Computed values

180° DW on (213̄0) in wurtzite-type BeO, array of kinks spaced 2.5 cells apart on an IDB*, wall moves as the kinks move, -2% equibiaxial strain in the (0001) plane; LDA on r2SCAN+rVV10 geometries (remark: not checked against measurements); domain wall formation energy per unit area: 309.4 mJ/m²; Peierls barrier of the domain wall per unit area: 231.9 mJ/m²
180° DW on (112̄0) in wurtzite-type Al₀.₄₁₇Ga₀.₅₈₃N, armchair 180° wall, one random site decoration, 240 sites; HSE06 on r2SCAN+rVV10 geometries (remark: not checked against measurements); domain wall formation energy per unit area: 342 mJ/m²; average Peierls-type barrier for one-step motion of a flat domain wall: 333 mJ/m²
180° DW on (101̄0) in wurtzite-type SiC, zigzag-oriented inversion boundary, IDB* structure; LDA on r2SCAN+rVV10 geometries (remark: not checked against measurements); domain wall formation energy per unit area: 495.4 mJ/m²; Peierls barrier of the domain wall per unit area: 957.5 mJ/m²
(010)-oriented 180° domain boundary in polar orthorhombic Hf₀.₉₁₇La₀.₀₄₂Ta₀.₀₄₂O₂, space group Pca2_1, continuous tetragonal order, polar layers lined up across the wall, single disorder realization, 216 sites; LDA on r2SCAN+rVV10 geometries (remark: not checked against measurements; a layer may have turned towards the monoclinic phase); domain wall formation energy per unit area: 418 mJ/m²
the 180° domain wall on (10-10) in wurtzite Al0.546Sc0.454N, the zigzag inversion boundary IDB*, one random arrangement of 216 sites; PBEsol on r2SCAN+rVV10 geometries (remark: not checked against measurements); domain wall formation energy per unit area: 163 mJ/m²; average Peierls-type barrier for one-step motion of a flat domain wall: 179 mJ/m²
the 180° domain wall on (010) in polar orthorhombic (Pca21) HfO2, with the tetragonal pattern kept and the polar layers shifted by half a cell, at +2% biaxial strain across the polar axis; DFT-r2SCAN (remark: not checked against measurements); domain wall formation energy per unit area: 233.7 mJ/m²; Eb for whole-wall migration by one step, oxygen staying within its cation tetrahedron: 42.5 mJ/m²; polarization change across the domain wall, O staying in its cation tetrahedron: 87.5 μC/cm2
180° DW on (213̄0) in wurtzite-type ZnS, kinked IDB*, kink spacing 2½ cells, migrating by kink motion; DFT-PBEsol (remark: not checked against measurements); domain wall formation energy per unit area: 178.4 mJ/m²; Peierls barrier of the domain wall per unit area: 91.0 mJ/m²; polarisation change across the domain wall: 129.0 μC/cm2
180° DW on (101̄0) in wurtzite-type Al₀.₅₈₃Sc₀.₄₁₇N, zigzag inversion domain boundary (IDB*), single random configuration of 216 sites; r2SCAN+rVV10 (remark: not checked against measurements); domain wall formation energy per unit area: 166 mJ/m²; average Peierls-type barrier for one-step motion of a flat domain wall: 236 mJ/m²
(010)-oriented 180° domain boundary in polar orthorhombic ZrO₂, space group Pca2_1, with the tetragonal pattern reversed and the polar layers in register, which is locally Pbca, strained across the polar axis by +3% along a and 0% along b; DFT-r2SCAN (remark: not checked against measurements); domain wall formation energy per unit area: 41.8 mJ/m²; wall-migration energy barrier for a single step of the entire wall, with O moving across the cation plane: 200.0 mJ/m²; change in polarization across the wall, with oxygen crossing the cation plane: 146.0 μC/cm2
180° DW on (213̄0) in wurtzite-type AlN, array of kinks spaced 2.5 cells apart on an IDB*, wall moves as the kinks move, -3% equibiaxial strain in the (0001) plane; DFT-r2SCAN (remark: not checked against measurements); domain wall formation energy per unit area: 318.5 mJ/m²; Peierls barrier of the domain wall per unit area: 273.3 mJ/m²; polarisation change across the domain wall: 298.6 μC/cm2
(100)-oriented 180° domain boundary in polar orthorhombic Hf₀.₅Zr₀.₅O₂, space group Pca2_1, with the tetragonal pattern reversed and the polar layers in register, cations ordered in planes that alternate along c; DFT-PBEsol (remark: not checked against measurements); domain wall formation energy per unit area: 260.3 mJ/m²; Eb for whole-wall migration by one step, oxygen staying within its cation tetrahedron: 864.1 mJ/m²; polarization change across the domain wall, O staying in its cation tetrahedron: 108.8 μC/cm2
180° DW on (112̄0) in wurtzite-type Ga₀.₆₈₃Sc₀.₃₁₇N, armchair 180° wall, one random site decoration, 240 sites; LDA on r2SCAN+rVV10 geometries (remark: not checked against measurements); domain wall formation energy per unit area: 269 mJ/m²; average Peierls-type barrier for one-step motion of a flat domain wall: 180 mJ/m²
the 180° domain wall on (11-20) in wurtzite ZnO, the armchair inversion boundary, at +3% biaxial strain across the polar axis; r2SCAN+rVV10 (remark: not checked against measurements); domain wall formation energy per unit area: 165.1 mJ/m²; Peierls barrier of the domain wall per unit area: 81.4 mJ/m²; critical field for barrierless motion of the entire domain wall at 0 K: 11 MV/cm; polarisation change across the domain wall: 143.5 μC/cm2
180° DW on (101̄0) in wurtzite-type Al₀.₆₆₇Ca₀.₁₆₇Si₀.₁₆₇N, zigzag inversion domain boundary (IDB*), single random configuration of 216 sites; LDA on r2SCAN+rVV10 geometries (remark: not checked against measurements; a lower form on the path isn't counted); domain wall formation energy per unit area: 159 mJ/m²; average Peierls-type barrier for one-step motion of a flat domain wall: 485 mJ/m²
the 180° domain wall on (010) in polar orthorhombic (Pca21) Zr0.875Ce0.125O2, with the tetragonal pattern reversed and the polar layers in register, which is locally Pbca, one random arrangement of 168 sites; LDA on r2SCAN+rVV10 geometries (remark: not checked against measurements); domain wall formation energy per unit area: -27 mJ/m²; mean barrier for the wall to move one step, held flat (with oxygen crossing the cation plane): 254 mJ/m²
the 180° domain wall on (11-20) in wurtzite Zn0.750Mg0.250O, the armchair inversion boundary, one random arrangement of 240 sites; r2SCAN+rVV10 (remark: not checked against measurements); domain wall formation energy per unit area: 199 mJ/m²; average Peierls-type barrier for one-step motion of a flat domain wall: 120 mJ/m²